DFT results

With HSE06+SOC, we obtain for holes in BaAgScSe2S in Cmcm a highest power factor over relaxation time (300 K) of 4.3 ×10¹⁰ W/(m K² s), a highest power factor over relaxation time (600 K) of 14 ×10¹⁰ W/(m K² s) and a highest power factor over relaxation time (900 K) of 26 ×10¹⁰ W/(m K² s).